At the HSE06 level, AsNSrZn2 [Cmcm] shows a calculated minimum direct energy gap of 0.73 eV and a calculated band gap including spin-orbit coupling of 0.66 eV.
According to HSE06, AgCu3O12Ta4 [Im-3] has a calculated minimum direct energy gap of 1.24 eV, a calculated band gap including spin-orbit coupling of 1.22 eV and a calculated E_g^dir (with SOC) of 1.22 eV.
At the HSE06 level, Ag2SiTe3 [Cmc2_1] shows a calculated minimum direct energy gap of 1.35 eV, a calculated band gap including spin-orbit coupling of 1.13 eV and a calculated E_g^dir (with SOC) of 1.13 eV.
According to r2SCAN, La2N4Pu [Pbam] has a calculated minimum direct energy gap of 0.76 eV and a calculated band gap including spin-orbit coupling of 0.64 eV.
At the HSE06 level, CoO6PtY2 [P2_1/c] shows a calculated minimum direct energy gap of 3.58 eV and a calculated band gap including spin-orbit coupling of 3.44 eV.
According to r2SCAN, FNpO [Pmmn] has a calculated minimum direct energy gap of 1.50 eV and a calculated band gap including spin-orbit coupling of 1.18 eV.
At the HSE06 level, Tl2OsBr6 [I4/mmm] shows a calculated minimum direct energy gap of 1.48 eV.
At the r2SCAN+rVV10 level, C7H6F2 [P2_1/c] shows a calculated minimum direct energy gap of 4.56 eV.
According to HSE06, RbLiBeF4 [P63] has a calculated minimum direct energy gap of 9.24 eV and a calculated band gap including spin-orbit coupling of 9.19 eV.
At the HSE06 level, Cs3KAu6S5 [P31m] shows a calculated minimum direct energy gap of 3.09 eV, a calculated band gap including spin-orbit coupling of 2.96 eV and a calculated E_g^dir (with SOC) of 3.00 eV.
According to HSE06, NbO8P2Sn [C2/m] has a calculated minimum direct energy gap of 2.27 eV.
At the HSE06 level, CoCuO7P2 [P1] shows a calculated minimum direct energy gap of 3.16 eV.